Calculated properties

Within PBEsol+D3(BJ), a neutral P-on-In antisite (site 1 of 4) in In4GaP3As2 (Cm) (30-atom cell) is found to have a total magnetization of the cell of 0.000 μB and a max. atomic spin moment ms of 0.000 μB.